DFT results

When an O vacancy holding one H (charge 0; with one electron trapped on metals) in amorphous In-Ga-Zn oxide (In:Ga:Zn = 1:1:4) is calculated with HSE06 on r2SCAN geometries (remark: not checked against measurements; a learned potential made the glass; such forms are almost never the stable ones; most sites may ionize in a larger cell; some sites have a separate and much higher structure than the next lower charge's), the standard deviation of the full EPR spectrum due to In, Ga and H hyperfine coupling, averaged over 11 sites is 234.8 mT, the narrowest overall EPR linewidth (standard deviation) from In, Ga and H hyperfine interactions across 11 sites is 5.7 mT, the σ of the entire EPR pattern (In, Ga and H hfs), max of 11 sites is 748.6 mT and the 1σ spread over 11 sites in the rms width of the full EPR spectrum due to In, Ga and H hyperfine splittings is 272.0 mT.